compound & space group & system & functional & remark & result \\
\hline
CsNaMg$_{2}$P$_{2}$ & #99 & - & r2SCAN & - & ΔE$_{f}$ -0.74 eV per atom \\
Cd$_{4}$SnSe$_{2}$Te$_{3}$ & #160 & - & r2SCAN & - & density of states N(E) averaged over approximately E$_{F}$ ± 0.2 eV 0.133 states/eV per atom \\
RbNaCdS2 & I-4m2 & - & LDA & - & conduction-band effective mass 0.21 m₀ \\
Ba$_{2}$Bi$_{3}$ & #71 & +1% equibiaxial strain in (001) & r2SCAN & without LO-TO splitting & top zone-centre optical mode 101 1/cm \\
BaMg$_{2}$Si$_{2}$ & #139 & - & PBEsol & - & bulk resistivity at room temperature 44.5 micro-ohm cm \\
WIrGe & #216 & - & LAK & - & calculated bandgap energy 0.00 eV \\
BaSr3Mg2P4 & Cm & - & r2SCAN & - & ΔE$_{f}$ -1.21 eV per atom \\
1T-VSe$_{2}$ & - & - & HSEsol & - & calculated bandgap energy 0.00 eV \\
Mg$_{2}$PtAg & #225 & - & BLYP & - & atomic volume 17.7 Å³/atom \\
ZnTe & #181 & uniaxially strained by +1.5% along [0001] & WC & - & total energy per atom referenced to zero strain 1.183 meV/atom; uniaxial stress (tension positive) 1.030 GPa \\
Cs3TlF4 & R3m & -2% biaxial strain in the (0001) plane & PBEsol & - & atomic volume 25.3 Å³/atom \\
Au$_{3}$InSb$_{2}$ & #139 & - & MN12-SX & - & density of states N(E) averaged over approximately E$_{F}$ ± 0.2 eV 0.282 states/eV per atom \\
LaAuS2 & Pmma & - & HISS & - & wavenumber of the lowest-lying optical phonon at the Brillouin zone centre (negative if imaginary) 31.12 1/cm \\
SrSbO$_{3}$ & #148 & - & HSE06 & - & atomic volume 14.3 Å³/atom \\
ZrAu$_{2}$Ga & #225 & - & r2SCAN & - & density of states N(E) averaged over approximately E$_{F}$ ± 0.2 eV 0.328 states/eV per atom; Drude ħω_p (rms average over x, y and z) 5.645 eV; ρ$_{0λ}$ averaged over transport directions 13.32 10⁻¹⁶ Ω m² \\
ZnV$_{2}$Ga$_{4}$ & #139 & - & r2SCAN & - & calculated density 6.907 g/cm^3; average nearest-neighbor distance 2.589 Å; cell parameter a 6.402 Å; c 5.235 Å; average Zn-site bond length (4 nearest neighbors) 2.577 Å \\
Ga$_{2}$AlSb$_{2}$As & #44 & - & PBEsol & - & conduction-band effective mass 0.04 m₀ \\
Mg2AgAlSe4 & I-42m & - & HSE06 & - & calculated direct gap E$_{g}$,dir 2.925 eV; harmonic mean of the directional hole effective masses 1.500 m₀; VRH shear modulus G 18.35 GPa; VRH Young's modulus 49.35 GPa; C11 69.58 GPa; C12 45.55 GPa \\
Ag4Cu & I4/mmm & - & r2SCAN & - & calculated density 10.20 g/cm^3; average nearest-neighbor distance 2.757 Å; cell parameter a 2.861 Å; c 19.70 Å; average Ag-site bond length (12 nearest neighbors) 2.861 Å \\
Pd$_{2}$Ag$_{3}$ & #166 & - & HSE06 & - & calculated bandgap energy 0.00 eV \\
SrIrPdGa2 & I-4m2 & - & r2SCAN & - & bulk resistivity × MFP, c direction 12.66 10⁻¹⁶ Ω m² \\
TaPt$_{2}$Ag & #139 & - & PET-OMat-S (machine-learned potential) & - & C44 99.94 GPa; VRH Poisson's ratio 0.341; speed of sound (longitudinal, polycrystalline) 4.279 km/s; transverse wave speed c$_{T}$ in a polycrystalline solid 2.102 km/s; Debye characteristic temperature from elastic data 277.6 K \\
TlInSeCl$_{6}$ & #82 & - & G0W0+BSE & - & binding energy of the lowest Q = 0 exciton 0.462 eV; n$_{BSE}$(589 nm) 2.243 \\
Sc$_{2}$InGaO$_{6}$ & #164 & uniaxially strained by -2% along [0001] & HSE06 & - & calculated bandgap energy 3.75 eV \\